DFT results

At the RPBE on r2SCAN geometries level, amorphous Ru50Zr50 with one Ru atom replaced by Bi (averaged over sites) (remark: not checked against measurements; a learned potential made the glass; only 2 sites gave a value; sites were chosen for an easy hop of the host's atom) shows a barrier to hop into a neighbouring Ru vacancy of 0.75 eV.